DFT results

We ran DFT (r2SCAN) on a vanadium dopant on a zirconium site in Na2ZrTeO6 (R-3) (substitution level 1/4) and found that its lattice parameter a is 5.470 Å, its lattice parameter c is 13.50 Å, its average distance from the dopant site to its 6 nearest neighbors is 1.968 Å and its relative variation of the volume per atom is -2.669 %.
We ran hybrid DFT (HSE06) on a (11-20) slab of Mg4Ag3Ge (magnesium silver germanide) (R-3m) (4.7 Å thick film) and found that its theoretical E_gap is 0.00 eV.
When a neutral Cu vacancy in MgRhCu2 (P4/mmm) (32-atom cell) is calculated with DFT (r2SCAN), the near-Fermi-level density of states (DOS, window half-width ≈ 0.4 eV) is 0.520 states/eV per atom.
We ran DFT-PBEsol on Ca2Pt4Al3Si (calcium platinum aluminum silicide) (P-4m2) and found that its near-Fermi-level density of states (DOS, window half-width ≈ 0.4 eV) is 0.467 states/eV per atom.